First-principles data

CoGeSi [P63/mmc]
functional: MACE-MPA-0 (machine-learned potential)
elastic stiffness constant C11: -26.23 GPa
elastic stiffness constant C12: 294.3 GPa
elastic stiffness constant C13: 50.17 GPa
elastic stiffness constant C33: 61.17 GPa
elastic stiffness constant C44: -0.41 GPa